Computed values

Calculations on the recoil ejection of Sn from the surface of bare rutile SnO2(110) (kick along the outward normal to the Sn atom, which has 5 Sn-O bonds to the surface and lies 1.59 Å below the highest atom, 1.29 nm² cell at 0 K) with r²SCAN yield a ⟨d(Sn-O)⟩ to the surface before the kick of 2.04 Å, a QTAIM charge of the kicked Sn atom prior to the kick of 2.48 e and a mean Bader charge ⟨q_O⟩ of its bonding partners before the recoil of -1.25 e.